{"formula": "LiTaO2", "sg": "R3m", "xc": "r²SCAN", "pressure coefficient dν/dP of the highest optical mode at Γ [cm⁻¹ per GPa]": 3.04, "−∂ln ω/∂ln V of the highest-frequency phonon at Γ": 0.77, "pressure derivative of the highest Raman-active phonon frequency [cm⁻¹ per GPa]": 3.04, "minimum Grüneisen parameter of zone-center modes above 50 cm⁻¹": 0.67, "bulk modulus under hydrostatic pressure [GPa]": 162, "highest Γ-point phonon frequency without LO–TO splitting [1/cm]": 640}
{"formula": "delafossite CuInO2", "xc": "r²SCAN", "pressure coefficient dν/dP of the highest optical mode at Γ [cm⁻¹ per GPa]": 6.19, "−∂ln ω/∂ln V of the highest-frequency phonon at Γ": 1.23, "pressure derivative of the highest Raman-active phonon frequency [cm⁻¹ per GPa]": 6.19, "minimum Grüneisen parameter of zone-center modes above 50 cm⁻¹": -0.08, "bulk modulus under hydrostatic pressure [GPa]": 133}